r²SCAN run on Ir2ThSi2 (space group I4/mmm), (001) surface finished: E_vac − E_F = 2.58 eV
PBE run on Ag on Ag(100) at +2% strain, at 260 K and 0.05 ML/s finished: step-down barrier E_down = 0.453 eV
r²SCAN run on Ga8Rh7 (space group R-3m) finished: ΔE_f = -0.69 eV per atom
r²SCAN run on Al3Ru2La2 (space group I213), (100) surface finished: specific surface energy = 0.49 J m⁻²
r²SCAN run on Cu2NiBa2N2 (space group Cmce) finished: ΔE_f = -0.35 eV per atom
r2SCAN+rVV10 run on Ag6Ba2S5 (space group P-1) finished: magnetic moment = 0.00 μ_B/atom
PBEsol run on Ru: the Ru(0001) surface with 1 Cu, 1 O and 1 H added, structure d7cd70 finished: ΔE vs. initial structure = -0.74 eV
r2SCAN run on BP, doped with 10^19.7 cm⁻³ Be, grown at 725 °C with anion share 0.6 finished: log10 of the free hole concentration p in cm⁻³ = 19.70, acceptor level above the valence band maximum = 0.0727 eV, log10 of the compensating charge density in cm⁻³ = 13.82, dopant supersaturation = 0.767 eV
r²SCAN run on Rh2Th3B2C3 (space group I4/mmm) finished: magnetic moment = 0.00 μ_B/atom
r²SCAN run on SrBiO2I (space group Cmcm) finished: density = 6.48 g/cc, decomposition energy (negative if stable) = -95 meV atom⁻¹, atomization energy per atom = 4.22 eV per atom
r²SCAN run on Cu4PdSm (space group R3m), H interstitial defect (H(i)) (remark: 4f moments left out) finished: single-atom hydrogen binding energy in the host = 0.10 eV, relaxation volume of one H interstitial = 2.5 Å³, difference in total cell magnetic moment (with minus without one interstitial H atom) = 0.00 μ_B
RPBE run on Al19Co6U2 (space group C2/m), (110) surface finished: adsorption energy of OH calculated with the RPBE functional = -1.91 eV, E_ads(Cl) from RPBE = -2.38 eV, ΔE(*Cl) − ΔE(*OH) (GGA-RPBE) = -0.47 eV
r²SCAN run on ThDyAsS2 (space group Pnma), (100) surface, alternate slab termination (remark: may be polar) finished: specific surface energy = 1.10 J m⁻²
r²SCAN run on LaPtGe (space group I41md) finished: atomic volume = 23.1 Å³ per atom
PBE run on cubic mercury(II) telluride (space group F-43m), (110) surface finished: specific surface energy = 0.11 J m⁻²
HSE06 run on Al3GaSb4 (space group P-43m) finished: computed band gap E_g = 1.12 eV